DFT results

We ran ωB97X-D3(BJ) on the gas-phase proton-transfer reaction SnCl2 + HI → SnClI + HCl and found that its ΔS of reaction at 1 bar and 298 K is 3.9 J/(mol K) and its ZPE correction to ΔH_rxn is 2.5 kJ mol⁻¹.
We ran DFT-r2SCAN on interstitial F at the Σ5 (310)[001] symmetric tilt grain boundary in θ-CuAl2 (2.2 solute atoms per nm²) (remark: may include another fault beside the boundary) and found that its shortest F-Al contact is 1.76 Å and its normal expansion relative to the clean grain boundary is 0.06 Å.
We ran r2SCAN on r2SCAN+rVV10 geometries on a Ge atom (in Cl2Ge; bonded to 2 Cl, and to Ge of the surface) of reacted GeCl4 (split into Cl2Ge (on Ge) and 2 × Cl (on Ge)) on clean Ge(100)-p(2×2) surface with asymmetric dimers (coverage 0.78 per nm²) (remark: other products may be lower) and found that its ground-state partial charge on Ge from Bader analysis is 0.77 e.
We ran r2SCAN+rVV10 on the band of the O-H stretch of weakly hydrogen-bonded OH bonded to Si (one mode per cell) at the reacting site after the step O-SiMe3* + Sn(NMe2)4 → O-Sn(NMe2)3* + SiMe3(NMe2) (earlier: SiMe3(NMe2) binds at O-H and loses NMe2 as HNMe2) on hydroxylated α-cristobalite SiO2(101) (single silanols, 4.9 OH/nm²) (1.6 nm² cell) (remark: not checked against measurements; the product may have lower forms) and found that its integrated IR absorption intensity per cell, polarised along the surface normal is 5.0 km/mol.
We ran ωB97M-V without VV10//ωB97X-D3(BJ) on gaseous MgCp(SiMe3) (name: (cyclopentadienyl)(trimethylsilyl)magnesium) (remark: not checked against measurements) and found that its mean static electronic polarizability volume α′ is 22.4 Å³.
When the reaction Co(iPr-dad)2* → Co(iPr-dad)* + iPr-dad* on Si-terminated CoSi2(111) precovered with 5.4 Cl per nm² (1.49 nm² cell, iPr-dad: 1,4-diisopropyl-1,4-diazabutadiene) is calculated with rev-vdW-DF2 (remark: this method missed its lab check on clean surfaces' barriers; DFT didn't follow the whole path), the energy barrier for the surface reaction from the adsorbed initial state is 1.96 eV and the Ea,app (from the gas-phase reactant) is -0.11 eV.
When an O atom (bonded to 3 In; 3.65 Å from the defect) at an O vacancy holding one H (charge -1; as H on metal; the missing O was bonded to 3 In and 1 Zn; nearest metals In at 1.9 Å, In at 2.1 Å, In at 2.6 Å, Zn at 2.7 Å and In at 2.9 Å) in amorphous In-Zn-O with In:Zn = 2:1 is calculated with LAK on r2SCAN geometries (remark: such values missed their lab check; a learned potential made the glass; it may ionize in a larger cell; metals trap two of the electrons, and in HSE06 such forms are almost never as stable as charge +1), the oxygen-17 quadrupolar coupling C_Q is 4.26 MHz.
We ran PBEsol ΔSCF on r2SCAN+rVV10 geometries on a surface Ru atom (bonded to H, O and 9 Ru, and to O of the adsorbate; 1.1 Å below the adsorbate-free surface's top heavy atom) beside the adsorbed product of the step MeOH → OMe* + H* (MeOH dissociates at a bond to H) on Ru(0001) slab with an ordered (2×2) overlayer of O adatoms in threefold hcp positions (¼ monolayer) (coverage 0.99 per nm²) (remark: the product may have lower forms) and found that its Ru 3d5/2 binding energy (referenced to the Fermi level, calibrated to one measured line) is 280.25 eV and its Ru 3d5/2 chemical shift referenced to the substrate's own Ru 3d5/2 line is 0.25 eV.